Calculated properties

According to LDA, B2 ruthenium aluminide has a density of states within about 0.4 eV of the Fermi energy of 0.710 states/eV per atom. According to r2SCAN, TiIrO4 (Cmmm) has a density of states within about 0.4 eV of the Fermi energy of 0.349 states/eV per atom.